{"compound": "Co7Ge", "space_group": "Cmmm", "method": "Meep, on r²SCAN", "wire-grid extinction ratio at 248 nm [dB]": 20.5, "wire-grid transmittance at 248 nm [%]": 43}
{"compound": "Aurivillius-phase CaBi2Ta2O9", "space_group": "Cmc21, #36", "method": "Meep, on r²SCAN with the gap of HSE06", "wire-grid extinction ratio at 248 nm [dB]": 4.3, "wire-grid transmittance at 248 nm [%]": 86}
{"compound": "TbCu4Ga", "space_group": "Cmmm", "method": "Meep, on r²SCAN", "wire-grid extinction ratio at 248 nm [dB]": 25.5, "wire-grid transmittance at 248 nm [%]": 46}
{"compound": "LaIn5", "space_group": "Immm, #71", "system": "gap: HSE06, wavelength: 248, period: 100, width: 30, height: 150", "method": "an index that was given by hand", "remark": "with an index that was given by hand", "wire-grid extinction ratio at 248 nm [dB]": 16.1, "wire-grid transmittance at 248 nm [%]": 43, "film's refractive index n at 248 nm": 1.03, "film's extinction coefficient k at 248 nm": 2.09}
{"compound": "CuFe2Nb3O12", "space_group": "P-1, #2", "method": "Meep, on r²SCAN+U with the gap of HSE06", "wire-grid extinction ratio at 248 nm [dB]": 12.7, "wire-grid transmittance at 248 nm [%]": 63}
{"compound": "Ta2Ru5SiB2", "space_group": "P4/mbm", "method": "Meep, on r²SCAN", "wire-grid extinction ratio at 248 nm [dB]": 35.3, "wire-grid transmittance at 248 nm [%]": 47}
{"compound": "Ba2PdSi3", "space_group": "Fmmm, #69", "method": "Meep, on r²SCAN", "wire-grid extinction ratio at 248 nm [dB]": 23.3, "wire-grid transmittance at 248 nm [%]": 44}
{"compound": "Cu2MnTe3", "space_group": "Imm2, #44", "method": "Meep, on r²SCAN", "wire-grid extinction ratio at 248 nm [dB]": 47.1, "wire-grid transmittance at 248 nm [%]": 41}
{"compound": "AgAu4In", "space_group": "C2/m, #12", "method": "Meep, on r²SCAN", "wire-grid extinction ratio at 248 nm [dB]": 15.8, "wire-grid transmittance at 248 nm [%]": 40}
{"compound": "TiCoGa", "space_group": "P-62m", "method": "Meep, on r²SCAN", "wire-grid extinction ratio at 248 nm [dB]": 26.3, "wire-grid transmittance at 248 nm [%]": 47}
{"compound": "Ba3Bi5O12", "space_group": "Ia-3d, #230", "method": "Meep, on r²SCAN", "wire-grid extinction ratio at 248 nm [dB]": 11.4, "wire-grid transmittance at 248 nm [%]": 63}
{"compound": "ZnMnTi2O6", "space_group": "R3, #146", "method": "Meep, on r²SCAN+U with the gap of HSE06", "wire-grid extinction ratio at 248 nm [dB]": 10.1, "wire-grid transmittance at 248 nm [%]": 69}
{"compound": "TbCo4B", "space_group": "P6/mmm, #191", "method": "Meep, on r²SCAN", "wire-grid extinction ratio at 248 nm [dB]": 23.5, "wire-grid transmittance at 248 nm [%]": 44}
{"compound": "cubic ScN", "method": "Meep, on r²SCAN with the gap of HSE06", "wire-grid extinction ratio at 248 nm [dB]": 26.9, "wire-grid transmittance at 248 nm [%]": 48}
{"compound": "Ca2PtIrO6", "space_group": "C2/m", "system": "gap: own, wavelength: 248, period: 100, width: 30, height: 150", "method": "Meep, on r²SCAN with the gap of VASP's r²SCAN", "wire-grid extinction ratio at 248 nm [dB]": 27.9, "wire-grid transmittance at 248 nm [%]": 47}
{"compound": "Pd2CuCd", "space_group": "P4/mmm, #123", "system": "gap: HSE06, wavelength: 248, period: 100, width: 30, height: 150", "method": "Meep, on PBEsol", "wire-grid extinction ratio at 248 nm [dB]": 20.4, "wire-grid transmittance at 248 nm [%]": 43}
{"compound": "LaPtCd", "space_group": "Cmcm, #63", "method": "Meep, on r²SCAN", "wire-grid extinction ratio at 248 nm [dB]": 22.5, "wire-grid transmittance at 248 nm [%]": 45}
{"compound": "ScZrNi2Sn2", "space_group": "R3m, #160", "method": "Meep, on r²SCAN", "wire-grid extinction ratio at 248 nm [dB]": 31.7, "wire-grid transmittance at 248 nm [%]": 49}
{"compound": "cubic spinel CoFe2O4", "method": "Meep, on r²SCAN+U with the gap of HSE06", "wire-grid extinction ratio at 248 nm [dB]": 32.3, "wire-grid transmittance at 248 nm [%]": 45}
{"compound": "CaNi3Al2", "space_group": "P6/mmm, #191", "method": "Meep, on r²SCAN", "wire-grid extinction ratio at 248 nm [dB]": 17.7, "wire-grid transmittance at 248 nm [%]": 41}
{"compound": "Mn12Ge5", "space_group": "R32", "method": "Meep, on r²SCAN", "wire-grid extinction ratio at 248 nm [dB]": 30.6, "wire-grid transmittance at 248 nm [%]": 45}
{"compound": "MAX-phase Ti2GaN", "method": "Meep, on r²SCAN", "wire-grid extinction ratio at 248 nm [dB]": 37.2, "wire-grid transmittance at 248 nm [%]": 43}
{"compound": "Mg2Zn17", "space_group": "R-3m, #166", "method": "Meep, on r²SCAN", "wire-grid extinction ratio at 248 nm [dB]": 16.2, "wire-grid transmittance at 248 nm [%]": 55}
{"compound": "AgBiTe2", "space_group": "I-42d, #122", "method": "Meep, on r²SCAN+rVV10 with the gap of HSE06", "wire-grid extinction ratio at 248 nm [dB]": 27.7, "wire-grid transmittance at 248 nm [%]": 44}